Computed values

Crystal & Symmetry & System & Method & Remark & Result \\
\hline
clean Si(001)-2×1 & - & band of the scissor of GeH2 bonded to Ge (mixed with the scissor of GeH2 bonded to two Ge; one mode per cell) at the reacting site after the step Ge2H6(g) → Ge2H5* + H* (at the two atoms of one dimer (bare Si and bare Ge)), 2.4 nm² cell & PBEsol & the product may have lower forms & harmonic frequency ω 798 cm-1 \\
amorphous indium gallium zinc oxide (In:Ga:Zn = 2:1:1 in atomic ratio) with interstitial hydrogen & - & independent structural model 8 with 171 atoms & HSE06 + transition-state theory with r2SCAN prefactors & a learned potential made the glass; the activation energy is too high, to judge by measurements & log₁₀ D_q (cm² s⁻¹), q = +1, at 100 °C -22.0; log₁₀ D_q (cm² s⁻¹), q = +1, at 200 °C -17.8; log₁₀ D_q (cm² s⁻¹), q = +1, at 300 °C -15.0 \\
amorphous In-Ga oxide (In:Ga = 1:5) & - & Ga atom (bonded to 4 O; 3.94 Å from the defect) at an O vacancy holding one H (charge -1; as H on metal; the missing O was bonded to 4 Ga; nearest metals Ga at 1.4 Å, Ga at 1.8 Å, Ga at 2.3 Å, Ga at 2.5 Å and Ga at 3.3 Å) & r2SCAN & such values missed their lab check; a learned potential made the glass; it may ionize in a larger cell; metals trap two of the electrons, and in HSE06 such forms are almost never as stable as charge +1; the sign means little, as η is near 1 & ⁷¹Ga quadrupole coupling C_Q (eQV_zz/h) -17.2 MHz; EFG tensor asymmetry 0.94 \\
zinc-blende GaP & - & O_P–Cd_Ga pair, charge state 0, C_3v symmetry & HSE06 at r2SCAN's lattice & - & average O–Ga bond length (3 bonds of the defect O, 64-site supercell, single k-point) 2.055 Å \\
one B atom on free-standing 1H-MoS2 monolayer containing one O_S substitution in the upper S sublayer & - & - & rev-vdW-DF2 on r2SCAN+rVV10 geometries & barely checked against measurements; a lower state that displaces an atom of the sheet isn't counted & adsorption energy at the most favorable site (isolated-atom reference, positive if exothermic) 2.91 eV; deepest-site energy referenced to an adatom on the defect-free sheet -0.23 eV \\
m-HfO2 & - & H_i–Sn_Hf pair, spin state with total moment 0 μB for defect charge -1 and 1 μB for defect charge -2, metastable form of the defect at charge -1 & DD-r2SCAN & one charge is never the lowest (negative U); the pair isn't bound at some charges; such values missed their lab check & optical ionization energy (vertical) for electron detrapping from charge -2 2.62 eV \\
dissociation of adsorbed CH3CH2I into adsorbed CH3CHI and H on C2H5-precovered Ru(0001) (4.9 C2H5 per nm²) & - & A = 1.02 nm² & optB88-vdW//rev-vdW-DF2 & the same calculation in rev-vdW-DF2 missed its lab check on clean surfaces' barriers; the layer has a lower arrangement that the search missed; the barrier may be too high, as the path starts above the reactants' lowest state; the layer rearranges into a higher form than its reference, and a lower one may exist; the search may have missed a lower arrangement of the layer; a reactant or product has no intact minimum; the clean surface's value is doubtful & ΔE_a,app (covered − clean), with gas-phase reference states 1.74 eV \\
a free-standing (001) film of 6 cation layers cut from monoclinic (P21/c) HfO2 & - & 2×1 cell, bare, doped with 1 La for Hf and 1 F for O per 53 Å² cell, dopants in the middle layers & LDA on r2SCAN+rVV10 geometries & not checked against measurements & E_sol, La from hexagonal La2O3 and HF, monoclinic HfO2 and H2O given off -0.009 eV per La; absolute change in vacuum-level offset upon doping 0.31 eV \\
ZnO & P63mc & hexagonal wurtzite, uniaxial [0001] tension superimposed on a constant hydrostatic tensile preload of 2 GPa, other stresses relaxed, stress and strain zeroed after preloading & r2SCAN & - & ΔV/V_0 at 15% tensile strain 7.8 %; ΔV/V_0 at 15.6% tensile strain 8.6 %; ΔV/V_0 at 16.2% tensile strain 9.3 %; ΔV/V_0 at 17.5% tensile strain 16.1 % \\
NiHCl adsorbed on the (10-11) facet of Ni2Al3 with Al as the terminating layer & - & - & rev-vdW-DF2 & - & d_min(Ni–Al), adsorbate Ni to surface Al 2.33 Å; d_min(Cl–Al), adsorbate Cl to surface Al 2.29 Å; d_min(H–Al), adsorbate H to surface Al 1.79 Å; d(Ni–Cl) in the adsorbate 2.37 Å; d(Ni–H) in the adsorbate 1.62 Å \\
ordered Hf0.5Zr0.5O2 & Pc & F_O–F_O pair, polar orthorhombic phase, Hf and Zr in alternate (001) planes, charge +1, spin 1/2, on the O site with 1 Hf and 2 Zr at a mean 2.11 Å and the O site with 2 Hf and 1 Zr at a mean 2.11 Å, about C1 symmetry, nucleus: O with 2 Hf at 2.02 to 2.15 Å and 1 Zr at 2.14 Å, 3.52 Å from the atom with the most spin & HSE06 & this charge is never the stable one & atomic p spin population ρ_p (PAW sphere) 0.010 electrons \\
GeAsSe & Pnna & Cl_i center & r2SCAN+rVV10 & the spin is unsure; a lower state may be missing; this charge state isn't settled & on-site magnetic moment of Cl in the 0 charge state, integrated over the PAW sphere 0.29 μB \\